Calculated properties

Q: What does r2SCAN meta-GGA give for Ti₃Ge in Pm-3m?
A: The imaginary part of the interband dielectric function at 3 eV is 12 and the imaginary part of the interband dielectric function at 5 eV is 14.

Task: estimate the r2SCAN meta-GGA result for Hf2Rh2Ag in P4/mbm.
Answer: imaginary part of the interband dielectric function at 3 eV 14 and imaginary part of the interband dielectric function at 5 eV 11

Q: What does r2SCAN meta-GGA give for La₂Pd₃InAl₄ in P-4m2?
A: The imaginary part of the interband dielectric function at 0.5 eV is 85, the imaginary part of the interband dielectric function at 0.75 eV is 43, the imaginary part of the interband dielectric function at 1 eV is 25, the imaginary part of the interband dielectric function at 1.25 eV is 25, the imaginary part of the interband dielectric function at 1.5 eV is 20 and the imaginary part of the interband dielectric function at 2 eV is 15.

Q: What does r2SCAN meta-GGA give for LaNiZn₂ in Cmcm?
A: The imaginary part of the interband dielectric function at 3 eV is 13 and the imaginary part of the interband dielectric function at 5 eV is 5.8.

Task: estimate the r2SCAN meta-GGA result for YCoIrSi2 in I-4m2.
Answer: imaginary part of the interband dielectric function at 3 eV 12 and imaginary part of the interband dielectric function at 5 eV 8.5

Q: What does r²SCAN+rVV10 give for AuTe2Br in Cm?
A: The imaginary part of the interband dielectric function at 0.5 eV is 0.54, the imaginary part of the interband dielectric function at 0.75 eV is 5.2, the imaginary part of the interband dielectric function at 1 eV is 10, the imaginary part of the interband dielectric function at 1.25 eV is 13, the imaginary part of the interband dielectric function at 1.5 eV is 19 and the imaginary part of the interband dielectric function at 2 eV is 18.

Q: What does r2SCAN meta-GGA give for ThIr in Cmcm?
A: The imaginary part of the interband dielectric function at 0.5 eV is 37, the imaginary part of the interband dielectric function at 0.75 eV is 21, the imaginary part of the interband dielectric function at 1 eV is 13, the imaginary part of the interband dielectric function at 1.25 eV is 12, the imaginary part of the interband dielectric function at 1.5 eV is 22 and the imaginary part of the interband dielectric function at 2 eV is 26.

Task: estimate the r2SCAN meta-GGA result for AlW4S8 in F-43m.
Answer: imaginary part of the interband dielectric function at 0.5 eV 3.2, imaginary part of the interband dielectric function at 0.75 eV 0.31, imaginary part of the interband dielectric function at 1 eV 0.03, imaginary part of the interband dielectric function at 1.25 eV 3.4, imaginary part of the interband dielectric function at 1.5 eV 0.15 and imaginary part of the interband dielectric function at 2 eV 2.9

Q: What does r2SCAN meta-GGA give for SrTiPd6 in P4/mmm?
A: The imaginary part of the interband dielectric function at 0.5 eV is 41, the imaginary part of the interband dielectric function at 0.75 eV is 17, the imaginary part of the interband dielectric function at 1 eV is 13, the imaginary part of the interband dielectric function at 1.25 eV is 25, the imaginary part of the interband dielectric function at 1.5 eV is 37 and the imaginary part of the interband dielectric function at 2 eV is 28.

Q: What does r2SCAN meta-GGA give for YPdZn₂ in Cmcm?
A: The imaginary part of the interband dielectric function at 3 eV is 10 and the imaginary part of the interband dielectric function at 5 eV is 5.3.

Task: estimate the r2SCAN meta-GGA result for Pd2HfSn in Pmmn.
Answer: imaginary part of the interband dielectric function at 0.5 eV 41, imaginary part of the interband dielectric function at 0.75 eV 26, imaginary part of the interband dielectric function at 1 eV 21, imaginary part of the interband dielectric function at 1.25 eV 24, imaginary part of the interband dielectric function at 1.5 eV 26 and imaginary part of the interband dielectric function at 2 eV 20

Q: What does r2SCAN meta-GGA give for Y2Mg3Pd2 in C2/m?
A: The imaginary part of the interband dielectric function at 0.5 eV is 98, the imaginary part of the interband dielectric function at 0.75 eV is 63, the imaginary part of the interband dielectric function at 1 eV is 40, the imaginary part of the interband dielectric function at 1.25 eV is 25, the imaginary part of the interband dielectric function at 1.5 eV is 17 and the imaginary part of the interband dielectric function at 2 eV is 10.